Simulation summary

Q: What does DFT-r2SCAN give for an O atom (bonded to 1 In, 1 Ga and 1 Zn; 3.88 Å from the defect) at an O vacancy (charge 0; the missing O was bonded to 2 In and 1 Zn; nearest metals Zn at 1.6 Å, In at 1.9 Å, In at 1.9 Å, Ga at 3.3 Å and Zn at 3.6 Å) in amorphous InGaZnO₄ generated with a cooling rate of 3 K/ps (remark: not checked against measurements; a learned potential made the glass; with the core hole its sign may differ)?
A: The O 1s binding energy shift in the initial-state approximation, relative to the O mean in the pristine film is 0.35 eV and the initial-state O 1s core-level shift (CLS) from the same atom's binding energy in the pristine structure is -0.07 eV.